DFT results

With HSE06, we obtain for Pb3Sn2Se2Te3 in C2/m a theoretical band gap of 0.41 eV. With LDA, we obtain for ordered TiSe₁.₅Te₀.₅ in P-6m2, #187 a theoretical band gap of 0.00 eV. Calculations on C₂H₈ClN₅O in P-1, #2 (uniaxial strain ∥ [001]: -1.5%) with SCAN0 yield a theoretical band gap of 6.75 eV. Calculations on tetragonal CaTiO3 in I4/mcm (-2.25% uniaxial strain along [001], other dimensions held) with mTASK yield a theoretical band gap of 3.41 eV. Experimentally, unstrained CaTiO3 (Pnma) has a band gap of 3.5 eV (approximate value). Calculations on Mn2CoInN in P4/mmm with LDA+SOC yield a theoretical band gap of 0.00 eV. With vdW-DF-cx, we obtain for CuAgB₂S₄ in I-4, #82 a theoretical band gap of 1.86 eV. With PBEsol+DMFT, we obtain for CrCu₅As in P4/mmm, #123 (remark: not the ground state) a theoretical band gap of 0.00 eV. With r2SCAN+rVV10, we obtain for TiV₂Fe in Immm, #71 a theoretical band gap of 0.00 eV. With HSE12s, we obtain for SiS₂ in Pa-3, #205 a theoretical band gap of 0.00 eV. With PBEsol+SOC, we obtain for MgPtNiIn in F-43m, #216 (uniaxial strain ∥ [111]: +1%) a theoretical band gap of 0.00 eV. With rev-vdW-DF2, we obtain for Mo3WTe8 in Imm2 a theoretical band gap of 0.72 eV. With r2SCAN, we obtain for V₄Pd in Fmmm, #69 a theoretical band gap of 0.00 eV.